formula & case & functional & remark & average energy of the spin-majority V d-derived level within the conduction band, referenced to the valence-band maximum [eV] & bottom edge of the V d level (majority spin) in the CB relative to the VBM [eV] & E$_{top}$ − E$_{VBM}$ of the majority-spin V d resonance in the conduction band [eV] & filling of the majority-spin V d level in the conduction band [%] & V character of the majority spin V d-derived conduction-band level [%] \\
\hline
HfS$_2$ (P-3m1) with 11.1% of the Hf sites occupied by V (1.7×10²¹ cm⁻³) & layered bulk, neutral dopants in a periodic supercell, undoped r2SCAN+rVV10 lattice parameters, without SOC & TASK on r2SCAN+rVV10 geometries & not checked against measurements & 2.33 & 2.11 & 2.56 & 0.0 & 44 \\